| compound | space group | theory | remark | result | experiment |
|---|---|---|---|---|---|
| Au5PtLi2 | I4/mmm, no. 139 | r2SCAN meta-GGA | - | average volume of lithium atoms by Bader partitioning 3.3 Å³; average volume of platinum atoms by Bader partitioning 20.6 Å³; average volume of gold atoms by Bader partitioning 20.0 Å³ | - |
| Rb3NaU2Se6 | C2/m | HSE06 hybrid DFT | - | calculated direct band gap 2.16 eV | - |
| Al2NiO4 | P4122, no. 91 | r2SCAN+U | - | modulus of rigidity 121 GPa; Young's modulus E 308 GPa; lateral contraction ratio ν 0.27; ρ 4.52 g/cm³; K 228 GPa; Ranganathan–Ostoja-Starzewski anisotropy index 0.27 | Al2NiO4 (cubic, Fd-3m): density = 4.45 g/cm³ (theoretical density) |
| Hg3Li | P63/mmc, no. 194 | r2SCAN meta-GGA | - | ε_2 at 0.5 eV excluding the intraband (Drude) term 63; ε_2 at 0.75 eV excluding the intraband (Drude) term 44; ε_2 at 1 eV excluding the intraband (Drude) term 28; ε_2 at 1.25 eV excluding the intraband (Drude) term 26; ε_2 at 1.5 eV excluding the intraband (Drude) term 32; ε_2 at 2 eV excluding the intraband (Drude) term 27 | - |
| Pd5Mg2Sb | Pbam, no. 55 | r2SCAN meta-GGA | - | average volume per atom 16 Å³/atom | - |
| Sn6YLa | P4/mmm, no. 123 | r2SCAN meta-GGA | metallic, and in good metals electrons carry most of the heat | K/μ 2.77; speed of sound (longitudinal) 3.51 km/s; transverse sound velocity 1.73 km/s; average elastic wave velocity v_m 1.95 km/s; Debye temperature T_D 194 K; amorphous limit of the lattice thermal conductivity 0.43 W/(m K) | - |
| WTm6O12 | R-3, no. 148 | r2SCAN meta-GGA | - | average volume per atom 13 Å³/atom | - |
| Cs2PoI4 | I4/mmm, no. 139 | r2SCAN+rVV10 shifted to the HSE06 gap | - | long-wavelength refractive index 2.08; ion-clamped dielectric constant 4.32; index of refraction at 589 nm 2.24; long-wavelength refractive-index anisotropy 0.466; refractive-index anisotropy at 589 nm 0.621; lowest photon energy with direct absorption coefficient α_dir ≥ 1 μm⁻¹ 3.40 eV | - |